DFT results

crystal & space group & case & functional & remark & net spin moment [μB/atom] & lab value \\
\hline
Mg$_2$MnSe$_3$ & Imm2, No. 44 & spins parallel & DFT-r2SCAN & - & 0.83 & - \\
Co$_5$Ni$_3$Fe$_2$ & Amm2, No. 38 & on the lattice of Co5Ni3Pt2 & DFT-HSE06 & - & 1.84 & - \\
Cs$_3$RbRhO$_4$ & Cm, No. 8 & +1.8% shear strain between [010] and [100] & mBEEF & - & 0.33 & - \\
CoSnBiSb & Pm, No. 6 & - & DFT-PBEsol & - & 0.29 & - \\
Rh$_3$Co$_4$Ti & Pmm2, No. 25 & on the lattice of Rh3Co4Ni & DFT-PBEsol & - & 0.52 & - \\
Pt$_5$CoCu$_4$Bi$_2$ & Cm, No. 8 & - & DFT-PBEsol & - & 0.16 & - \\
Cr4AgCdSe8 & F-43m & - & optPBE-vdW & - & 0.79 & - \\
Fe$_2$Au$_5$Si & Pbam, No. 55 & - & DFT (LDA) & not the ground state & 0.74 & - \\
PbFe$_2$Cl$_6$ & P-31m, No. 162 & - & TASK & - & 0.89 & - \\
Y2Mn3NiSi4 & P-4m2 & - & HISS & - & 1.20 & - \\
Pd3Co4Ru & Cm & - & HSEsol & - & 1.40 & - \\
Ba$_3$IrO$_6$ & C2/m, No. 12 & +2.4% biaxial strain in the (010) plane, other dimensions held & DFT-PBEsol & doubtful: two programs disagree under PBEsol & 0.30 & - \\
LaCrC$_2$ & Amm2, No. 38 & at 4 GPa & rSCAN & - & 0.42 & - \\
KFeO$_6$Br & P312, No. 149 & at 5 GPa & DFT (LDA) & - & 0.22 & - \\
Pt$_5$NiAs & P4/mmm, No. 123 & - & DFT-r2SCAN & - & 0.00 & - \\
Ir2CoPdSi2 & P3m1 & -1% biaxial strain in the (0001) plane & SOGGA & - & 0.12 & - \\
MnNi6In & P4/mmm & - & DFT-PBEsol & - & 0.63 & - \\
FeNi5 & Cmmm & - & mBEEF & - & 1.10 & - \\
IrCo$_2$PdGa$_4$ & C2/m, No. 12 & C2/m order & DFT-r2SCAN & - & 0.29 & - \\
Mn$_5$Ni & P4/mmm, No. 123 & - & DFT-r2SCAN & doubtful & 0.54 & - \\
Co$_2$RuAl$_4$ & R3m, No. 160 & - & DFT-HSE06 & - & 0.58 & - \\
HfFe$_4$Al$_8$ & I4/mmm, No. 139 & at 5 GPa & MVS & - & 0.58 & - \\
Zr$_3$Cr$_2$C$_2$N$_3$ & I4mm, No. 107 & - & DFT-PBEsol & - & 0.49 & - \\
Cr$_5$NiTe$_8$ & P2/m, No. 10 & - & SOGGA11 & - & 1.01 & - \\
Ta2CrFe & Pm-3m & - & DFT-r2SCAN & doubtful: the run may have ended in a false, metastable or unconverged electronic or spin state & 0.21 & - \\
Mn$_3$Si & Pm-3n, No. 223 & at 4 GPa & DFT (LDA) & - & 0.30 & - \\
C2CuN2Se2 & C2/m & at 2 GPa & optB88-vdW & doubtful & 0.00 & - \\
CoCu$_3$ & Cmcm, No. 63 & spins up-up-down-down & DFT-HSE06 & - & 0.00 & - \\
Eu$_4$GeSTe$_4$ & I4mm, No. 107 & - & DFT-PBEsol & - & 2.79 & - \\
Fe & Fm-3m, No. 225 & spins up-up-down-down & PBEsol+SOC & - & 0.00 & Fe (bcc, Im-3m): saturation moment per atom 2.2 μB (0 K) \\
NiCr$_2$SnO$_6$ & R3, No. 146 & - & SCAN0 & - & 0.40 & - \\
Gd2Mn2O7 & C2/m & on the lattice of Gd2Ti2O7 & DFT-PBEsol & - & 1.82 & - \\